Simulation summary

Calculations on a Hg-for-Al substitution in AgZn2AlS4 [I-42m, No. 121] (1 out of 4) with r²SCAN (remark: doubtful) yield a net spin moment of the cell of 0.333 μB and a largest spin moment on one atom of 0.047 μB. With r²SCAN, we obtain for a neutral vacant Zr site in CrTi2ZrN4 [P4/mmm, No. 123] (32 atoms per supercell) (remark: doubtful) a net spin moment of the cell of 10.99 μB. Calculations on a Hf-for-vanadium substitution in B-V2O5 (25% Hf doping) with GGA-PBEsol yield a net spin moment of the cell of 1 μB and a largest spin moment on one atom of 0.413 μB. With GGA-PBEsol, we obtain for an Au-for-Co substitution (site 1 of 5) in Fe3Co5 [P3m1, No. 156] (20% Au doping) (remark: doubtful) a net spin moment of the cell of 13.79 μB. With WC, we obtain for a Pd-for-Y substitution in beta-Y2Si2O7 (1 out of 6) a net spin moment of the cell of 1 μB and a largest spin moment on one atom of 0.588 μB. Calculations on Hf substituting for Ta in TaO2F [Imma] (1 in 8) with GAM (remark: doubtful) yield a net spin moment of the cell of 0.337 μB and a largest spin moment on one atom of 0.036 μB. Calculations on a Sn-for-Ga substitution in CuGaBr4 [I-4, No. 82] (20% Sn doping) with WC yield a net spin moment of the cell of 0.982 μB and a largest spin moment on one atom of 0.134 μB. Calculations on a neutral vacant S site (site 2 of 4) in Cu4MnSi2S7 [P1, No. 1] (28 atoms per supercell) with r²SCAN yield a net spin moment of the cell of 10 μB and a largest spin moment on one atom of 4.410 μB. With GGA-PBEsol, we obtain for a Sc-for-Sr substitution in SrCu2B2O6 [I4/mcm, No. 140] (1 out of 4) (remark: not the ground state) a net spin moment of the cell of 7 μB and a largest spin moment on one atom of 0.588 μB. Calculations on a Co-for-Cd substitution in Sr2PbO4-type Cd2SnO4 (1 out of 8) with GGA-PBEsol yield a net spin moment of the cell of 3.062 μB and a largest spin moment on one atom of 2.573 μB. With r2SCAN+rVV10, we obtain for a Mn-for-In substitution (site 1 of 2) in epsilon-InSe [P-6m2, No. 187] (1 out of 16) a net spin moment of the cell of 4 μB and a largest spin moment on one atom of 4.210 μB. Calculations on a Nb-for-Zn substitution in trirutile ZnTa2O6 (1 out of 4) with r²SCAN yield a net spin moment of the cell of 2.924 μB and a largest spin moment on one atom of 1.125 μB.